Task: estimate the ωB97X-D3(BJ) result for the W(NH2)3Cl2 + NH3 → W(NH2)4Cl + HCl protolysis transition state in the gas phase (along the doublet reaction coordinate).
Answer: forming H–Cl bond length 1.48 angstrom and Mayer bond order of the incipient H···Cl bond 0.64

Q: What does ωB97X-D3(BJ) give for the reactant complex of the gas-phase protolysis Ni(tmeda)ClF + HF → Ni(tmeda)F2 + HCl (triplet; tmeda: tetramethylethylenediamine)?
A: The distance between the H and Cl atoms that become bonded in the reaction is 5.06 angstrom and the bond order (Mayer) of the H–Cl bond formed on going from reactants to products is 0.00.

Task: estimate the ωB97X-D3(BJ) result for the transition state of the gas-phase silylation SnCl2 + SiH2Cl2 → Sn(SiHCl2)Cl + HCl (singlet path).
Answer: forming H–Cl bond length 1.52 angstrom and Mayer bond order of the incipient H···Cl bond 0.48

Q: What does ωB97X-D3(BJ) give for the TS of the protolysis IrCl3(g) + HN(CH3)2(g) → Ir(N(CH3)2)Cl2(g) + HCl(g) (S = 0 pathway)?
A: The forming H–Cl bond length is 1.31 angstrom and the Mayer bond order of the incipient H···Cl bond is 0.89.

Task: estimate the ωB97X-D3(BJ) result for the reactant adduct in the vapor-phase protolysis step RhClF2 + HF → RhF3 + HCl (triplet multiplicity).
Answer: distance between the H and Cl atoms that become bonded in the reaction 4.58 angstrom and bond order (Mayer) of the H–Cl bond formed on going from reactants to products 0.00

Q: What does ωB97X-D3(BJ) give for the reactant adduct in the vapor-phase protolysis step Ta(NH2)2Cl3 + NH3 → Ta(NH2)3Cl2 + HCl (spin multiplicity 1)?
A: The distance between the H and Cl atoms that become bonded in the reaction is 2.83 angstrom and the bond order (Mayer) of the H–Cl bond formed on going from reactants to products is 0.00.